CH3CH(CH3)NCHCHNC(CH)CH3(a) → CH3C(CH)NCHCHNC(CH3)CH3(a) + H(a) on NiAl(110)-Al/Ni
functional: RPBE//rev-vdW-DF2
activation energy (Ea) relative to the adsorbed reactant state: 1.14 eV

α-germanium, Hg_Ge, at the measured lattice, charge -2, atom: Ge with 3 Ge at 2.42 to 2.43 Å and 1 Hg at 2.50 Å, 2.5 Å from the defect
functional: HSE06 ΔSCF on r2SCAN geometries
remark: such values missed their lab check; one k-point can split like atoms by about 0.3 eV
Ge 2p XPS chemical shift relative to the defect-free host: -0.97 eV

amorphous oxide of In and Zn in the atomic ratio 1:3, O atom (bonded to 1 In and 3 Zn; 3.32 Å from the defect) at an O vacancy (charge +2; the missing O was bonded to 1 In and 3 Zn; nearest metals In at 2.1 Å, Zn at 2.3 Å, Zn at 2.7 Å, Zn at 3.1 Å and Zn at 3.2 Å)
functional: r²SCAN
remark: not checked against measurements; a learned potential made the glass; without the cell's charged background, about 0.2 eV higher per unit of positive charge; with the core hole its sign may differ
O 1s binding energy shift in the initial-state approximation, relative to the O mean in the pristine film: 0.34 eV
defect-induced initial-state shift in the O 1s binding energy of the same atom: 0.16 eV

Al2SiO5 in the amorphous state, one N2 molecule, diffusion bottleneck of a single cell, ring with 2 Al, 3 Si and 5 O, center 1.59 Å from the nearest atom of the guest-free host, shortest contact d(N–Al) = 2.05 Å
functional: r2SCAN+rVV10
remark: a learned potential made the glass
distance covered in the barrier-crossing hop: 4.9 Å
largest shift in position of a glass atom from before to after the hop: 0.7 Å
activation energy for that single hop out of the shallower well (coarser computational settings): 2.43 eV
single-jump Ea from the more stable side (coarser settings): 2.61 eV

AlMe3 adsorbed on W(110), with half a layer of O in threefold hollows (2×1), coverage 0.88 per nm², reacted: split into AlC2H6 (on O) and CH3 (on W), 1 Al-C bond opened
functional: vdW-DF2
remark: not checked against measurements; counts from the monomer, though the vapour can be largely dimers; other products may be lower
E_ads for reactive adsorption from the gas phase (negative if exothermic): -1.59 eV

the L12 Al3Sc(111) / 4 atomic planes of hcp Ru(0001) / L12 Al3Sc(111) junction, listed from the bottom up, matched at 3:13:3 surface cells, strained by up to 1.8%, each crystal's close-packed rows turned from the last one's by 16° then 16°, the two leads aligned
functional: r²SCAN
remark: an idealized interface
net Bader charge per unit area of the lower Al3Sc: 9.9 e/nm²
Bader charge transfer per unit area, Ru (positive when the Ru donates electrons): -19.8 e/nm²
upper-Al3Sc net Bader charge per unit area: 9.9 e/nm²

HfSiO4 (hafnium silicate) (I41/amd), H_i–v_Hf center, charge 0, spin 1/2, about C1 symmetry, nucleus: H with 1 O at 0.97 Å, part of the defect, 2.74 Å from the atom with the most spin
functional: PBEsol on HSE06 geometries
remark: this charge is never the stable one
¹H Fermi contact coupling: 0.00 MHz
¹H anisotropic hyperfine constant b (A∥ = a + 2b): 2.24 MHz
local spin population from Voronoi analysis: 0.000 electrons

FeCl2(10-14), 1.50 nm^2 surface supercell
functional: r2SCAN+rVV10
vacuum-referenced valence-band maximum (VBM) of the slab: -5.53 eV
lowest unoccupied state of the slab, referenced to the vacuum level: -4.80 eV

the gas-phase dissociative ionization e⁻ + FeF(CO)4 → Fe(CO)4 + F⁺ + 2 e⁻
functional: r2SCAN-D4//ωB97X-D3(BJ)
remark: not checked against measurements; a ground state's spin is unsure
Eth (thermochemical, 0 K): 21.28 eV

TiO2 in the rutile structure with Ti partially replaced by Al and Ta (1 and 1, respectively, in 8 formula units), most stable structure found, monoclinic Cm, (110) film epitaxially constrained to IrO2, axes referred to ideal rutile with a ≤ b
functional: PBEsol on r2SCAN+rVV10 geometries
remark: not checked against measurements; for one orientation of the dopants
⟨Z*aa⟩ of Ti: 6.00 e
average Born effective charge of Ti along the b axis: 6.00 e
average c-axis Born charge of titanium: 6.44 e
⟨Z*aa⟩ of Al: 3.71 e
average Born effective charge of Al along the b axis: 3.71 e
average c-axis Born charge of aluminum: 4.14 e

scandium-doped zinc blende GaN, 20.8 at.% on the cation sublattice, fully relaxed Ga38Sc10N48 supercell, one special quasi-random structure
functional: LDA
a lattice parameter: 4.529 Å

the reaction SiH2N(C(CH3)(NCH3))(CH3)* → SiHN(C(CH3)(NCH3))(CH3)* + H* on Ru(0001)
functional: rev-vdW-DF2
remark: this method missed its lab check
activation energy (Ea) relative to the adsorbed reactant state: 0.03 eV

carbon dangling bond (three silicon neighbors) with added hydrogen near the interface between SiO2 and the polar faces of 4H-SiC (model 2), C-face (000-1) 4H-SiC under study at interface 2 with SiO2, defect depth 1.0 Å in the 4H-SiC
functional: HSE
remark: one site in one model; a lower structure may be missing; this method missed its lab check
binding energy (positive if bound) relative to interstitial H 7.2 Å into the 4H-SiC (Fermi level at the VBM of 4H-SiC): 2.64 eV
binding energy (positive if bound) relative to interstitial H 7.2 Å into the 4H-SiC (Fermi level at mid-gap of 4H-SiC): 4.21 eV
binding energy (positive if bound) relative to interstitial H 7.2 Å into the 4H-SiC (Fermi level at the CBM of 4H-SiC): 1.71 eV

monoclinic (P21/c) HfO2 with Be on 3.12% of the cation sites and compensating vacancies on 1.56% of the O sites, clamped to the polar phase's (111) plane at 0% biaxial strain, in its own lowest orientation, one quasi-random Hf31BeO63 cell
functional: r2SCAN+rVV10
remark: not checked against measurements; the monoclinic phase is strongly distorted
shortest pseudocubic lattice parameter: 5.051 Å
second-longest pseudocubic lattice parameter: 5.148 Å
maximum pseudocubic lattice parameter: 5.373 Å

bare TiN(100) surface, surface Ti atom (bonded to 5 N, and to 2 C of the adsorbate; 0.1 Å below the adsorbate-free surface's top heavy atom) beside intact adsorbed thiophene, adsorbed at an areal density of 0.86/nm²
functional: RPBE ΔSCF on r2SCAN+rVV10 geometries
remark: its lab check passed, but had no case like this
Ti 2p3/2 binding energy shift relative to the substrate peak: 0.12 eV

vaporization of 1/2 Ta2I10(s) as TaI5(g), molecular crystal, P-1, Z = 1 per primitive cell, hypothetical packing taken from the Nb analogue
functional: rev-vdW-DF2
remark: this method missed its lab check on differences between like compounds; this functional's sublimation energies depend on the pseudopotentials
vibrationless sublimation energy Δ_subE at 0 K: 141.0 kJ mol⁻¹
enthalpy of sublimation at 298 K: 136.1 kJ mol⁻¹

self-trapped hole center in the peroxide configuration (q = +2) in amorphous In-Ga-Zn oxide (3:1:2 cation ratio), within a few Å of an O site at EV, initial d(O–Zn) = 1.86, 1.92, 1.96 Å
functional: HSE
remark: a learned potential made the glass; not checked against measurements, and a related check on crystals missed; one site in one model
(2+/0) level's depth below the conduction band minimum: 1.26 eV
(2+/0) level relative to the valence band maximum: 0.97 eV

bare Cu(111), O atom (bonded to C, and to Cu of the surface) of intact adsorbed EtCOOH, coverage 1.14 per nm²
functional: PBEsol ΔSCF on r2SCAN+rVV10 geometries
remark: its lab check passed, but had no case like this
O 1s binding energy (referenced to the Fermi level, calibrated to one measured line): 532.19 eV

clean Mo(110), reaction MoCl5 → MoCl4* + Cl* at a full inhibitor layer of pentanenitrile (bound by BuCN → C5H8N* + ½ H2; 2.6 per nm²), less one molecule per cell,, A = 1.54 nm², P = 10 Pa
functional: transition-state theory on rev-vdW-DF2//r2SCAN+rVV10
remark: not checked against measurements; the product can fall back, so it assumes a further step that takes 1 s; with estimated vibrations
base-10 logarithm of the per-site net rate in s⁻¹ at 250 °C, assuming no competing reactions: 1.4
base-10 logarithm of the per-site net rate in s⁻¹ at 400 °C, assuming no competing reactions: 1.1
base-10 logarithm of the per-site net rate in s⁻¹ at 550 °C, assuming no competing reactions: 0.9

gaseous SMe⁺, triplet, cation of: methanethiyl radical
functional: ωB97M-V//ωB97X-D3(BJ)
remark: the singlet is spin-contaminated, so the true gap is probably about twice this
ΔE_elec(singlet − triplet): 0.44 eV

O interstitial in low-density amorphous InGaZnO4 (4.75 g/cm³), site whose relaxed geometry at charge 0 is a peroxide anion, cation neighbors In at 2.17 and 2.25 Å for one O, Zn at 2.09 Å and In at 2.16 Å for its partner
functional: HSE
remark: a learned potential made the glass; not checked against measurements, and a related check on crystals missed; one site in one model; includes a lasting rearrangement of the glass
(0/2-) level relative to the valence band maximum: 1.77 eV

diamond (carbon), F_C, defect charge -1, spin moment 2 μB, concentration 1·10²⁰ cm⁻³, neglecting scattering by free electrons and holes
functional: HSE06 (partly with r2SCAN force constants) + T-matrix and Boltzmann transport
remark: the same calculation in r2SCAN missed its lab check on dopants that give free carriers; leaves out scattering by the defect's spin or reorientation; from a small supercell, whose images affect the defect strongly
LTC at room temperature with the defect modelled solely by its mass difference ΔM: 1830 W/m·K
lattice thermal conductivity at room temperature with defect scattering from force-constant changes only: 709 W/m·K

HNMe2 adsorbed on bare InP(110), adsorbed without dissociation, 0.68/nm²
functional: r2SCAN+rVV10
Bader net charge on the adsorbed molecule or its fragments: 0.09 e
vacuum level shift upon adsorption: -0.60 eV

amorphous oxide of In and Zn in the atomic ratio 1:1, In atom (bonded to 6 O; 2.82 Å from the defect) at interstitial H (charge -1; as a hydroxyl; nearest metals Zn at 2.5 Å, In at 2.6 Å, In at 2.7 Å, Zn at 2.8 Å and In at 2.8 Å)
functional: LAK on r2SCAN geometries
remark: such values missed their lab check, which had only other elements; a learned potential made the glass; it may ionize in a larger cell; metals trap two of the electrons, and in HSE06 such forms are almost never as stable as charge +1; includes a lasting rearrangement of the glass
C_Q(¹¹⁵In): -93 MHz

reaction [Al(H2O)6]³⁺ + CHO2⁻ ⇌ [Al(CHO2)(H2O)5]²⁺ + H2O in aqueous solution, ligand, in any protonation state: formate
functional: LC-ωPBE-D3(BJ)/SMD//B3LYP-D4 with no outer waters
remark: the same calculation in ωB97M-V/SMD missed its lab check; the method's mean absolute error on like measurements is 8.8 log units
log10 of the stability constant at 25 °C: 11.3

gas-phase dissociative electron attachment e⁻ + HCOOMe → CH3OCO + H⁻, parent molecule: methyl formate
functional: B2GP-PLYP-D3(BJ)//ωB97X-D3(BJ)
remark: not checked against measurements
Eth (thermochemical, 0 K): 3.62 eV

anatase titanium dioxide, Cu_Ti, charge -1, spin 1, about D2d symmetry, nucleus: Ti with 6 O at 1.90 to 2.01 Å, 3.01 Å from the atom with the most spin, mean of 4 alike
functional: DD-PBE0 on HSE06 geometries
remark: hardly checked against measurements for such a metal
A_iso(⁴⁷Ti): 0.73 MHz
axial component of the ⁴⁷Ti hyperfine tensor, (A∥ − a_iso)/2: 0.19 MHz

gas-phase dissociative ionization e⁻ + BMeI → BI⁺ + CH3 + 2 e⁻
functional: B2GP-PLYP-D3(BJ)//ωB97X-D3(BJ)
remark: not checked against measurements
Eth (thermochemical, 0 K): 12.10 eV

an adatom of K on free-standing monolayer 2H-WS2
functional: r2SCAN+rVV10 + SOC
remark: a shallow level, mostly set by the cell's size; depends on the cell's size; such values missed their lab check
(1+/0) level relative to the valence band maximum: 1.34 eV
(1+/0) level's depth below the conduction band minimum: 0.37 eV
charge-state transition energy E(+1/0) on the absolute vacuum scale: -4.38 eV

[Fe(NH3)6]³⁺ complex in water, octahedral structure, 2S + 1 = 2
functional: B3LYP-D4/C-PCM with no outer waters
nitrogen–hydrogen bond length for the most positive hydrogen: 1.026 Å
zero-point energy: 627.6 kJ mol⁻¹
harmonic wavenumber of the Fe–ligand breathing mode (symmetric stretch): 467 1/cm
Fe coordination number: 6

outward diffusion of H at the Ru/Si-terminated CsCl-type RuSi(110) surface, 1.4 H nm⁻², initial state: lowest-energy site 2.15–4.3 Å deep, final state: lowest-energy site ≤ 2.15 Å deep
functional: BEEF-vdW on rescaled rev-vdW-DF2 geometries
remark: not checked against measurements
overall barrier height excluding zero-point energy: 0.17 eV

Zr(N(CH3)2) adsorbed on Si-terminated ZrSi2(021) (axes c < a < b)
functional: RPBE//rev-vdW-DF2
remark: the same calculation in rev-vdW-DF2 missed its lab check
ΔEf [Zr(s), CH4(g), NH3(g), H2(g) reference]: 0.72 eV